DFT-LDA run on monoclinic ZrGeSi4N8 (Pm) finished: hole effective mass (harmonic mean over directions) = 1.166 m_e